DFT results

r2SCAN predicts that TiCo5Bi (space group P6_3mc, No. 186) has an energy of formation of 0.18 eV/atom. r2SCAN predicts that PdSnGe (space group P4/nmm, No. 129) has an energy of formation of -0.11 eV/atom. r2SCAN predicts that barium dimolybdate (space group P2_1/c, No. 14) has an energy of formation of -2.47 eV/atom. r2SCAN gives Ba2NiPdNH (space group Pmmm, No. 47) an energy of formation of -0.54 eV/atom. r2SCANh gives Rb2Ba3Fe4WO13 (space group P6_3mc, No. 186) an energy of formation of -2.33 eV/atom. r2SCAN gives NaMg4 (space group P-6, No. 174) an energy of formation of 0.01 eV/atom. r2SCAN+rVV10 gives V3Se5 (space group P-1, No. 2) an energy of formation of -0.96 eV/atom. r2SCAN+rVV10 gives VSCl (space group F-43m, No. 216) an energy of formation of -1.43 eV/atom. r2SCAN predicts that Li2MgMn2O6 (space group C2221) has an energy of formation of -2.29 eV/atom. r2SCAN gives CsMn2SbBr2 (space group P222, No. 16) an energy of formation of -1.03 eV/atom. r2SCAN+U gives Na2CuO2 (space group Cmc2_1, No. 36) an energy of formation of -1.28 eV/atom. r2SCAN gives Cu2TaAl (space group C2/m, No. 12) an energy of formation of -0.14 eV/atom. r2SCAN+U gives Sr3NiO5 (space group C2/m, No. 12) an energy of formation of -2.37 eV/atom. r2SCAN+rVV10 predicts that Ag2TaSbO6 (space group Pbca, No. 61) has an energy of formation of -1.70 eV/atom. PBEsol predicts that FeGa (space group Pm-3m, No. 221) has an energy of formation of -0.11 eV/atom. r2SCAN predicts that Cu3ZrO4 (space group P1, No. 1) has an energy of formation of -1.72 eV/atom. r2SCAN predicts that Ba2MgMn3N4 (space group P-6m2, No. 187) has an energy of formation of -0.50 eV/atom. r2SCAN+rVV10 gives Cu3SnO4 (space group C2/m, No. 12) an energy of formation of -1.07 eV/atom. r2SCAN+rVV10 predicts that Ir2AgZn6Al (space group R-3m, No. 166) has an energy of formation of -0.23 eV/atom. r2SCAN predicts that WNiCu2 (space group P4/nmm, No. 129) has an energy of formation of 0.14 eV/atom. r2SCAN+rVV10 gives InCr2BS6 (space group Pnma, No. 62) an energy of formation of -0.82 eV/atom. r2SCAN+rVV10 predicts that Ir2AsO5 (space group P-1, No. 2) has an energy of formation of -0.93 eV/atom. r2SCAN gives Gd3Ni2Pb (space group Pmmn, No. 59) an energy of formation of -0.35 eV/atom. r2SCAN gives Be4SiN4 (space group Cm, No. 8) an energy of formation of -1.26 eV/atom.